1. second transition state in the aqueous cleavage of the Si-P bond of SiH2(OH)-PH2 (a cluster model of phosphorus-doped silicon) by water (helped by NH3), 3 further explicit waters, etchant at 1 mol/L, associative path; at this point: Si-P breaks: B3LYP-D4/C-PCM Si-P distance (bond to the leaving group) 2.994 Å, magnitude of the imaginary frequency 105 cm-1
2. first transition state in the aqueous cleavage of the Si-P bond of Si(OH)3-PH2 (a cluster model of phosphorus-doped silicon) by HF, 3 further explicit waters, etchant at 1 mol/L, associative path; at this point: Si-F forms and 2 H transfers: B3LYP-D4/C-PCM Si-P distance (bond to the leaving group) 2.264 Å, magnitude of the imaginary frequency 144 cm-1, Si-F distance (forming bond) 2.103 Å, angle between the forming bond and the bond to the leaving group 82 degrees
3. first transition state in the aqueous cleavage of the Si-P bond of SiH2(OH)-PH2 (a cluster model of phosphorus-doped silicon) by HF2⁻ with NH4⁺, 3 further explicit waters, etchant at 1 mol/L, its parts already together, associative path; at this point: Si-F forms and 2 H transfers: B3LYP-D4/C-PCM Si-P distance (bond to the leaving group) 2.269 Å, magnitude of the imaginary frequency 139 cm-1, Si-F distance (forming bond) 2.492 Å, angle between the forming bond and the bond to the leaving group 77 degrees
4. intermediate in the aqueous oxidation of the Si-P bond of SiH2(OH)-PH2 (a cluster model of phosphorus-doped silicon) by peracetic acid with HF, 3 further explicit waters, etchant at 1 mol/L, its parts already together, multistep oxidation; at this point: adduct: B3LYP-D4/C-PCM Si-P distance (bond to the leaving group) 2.274 Å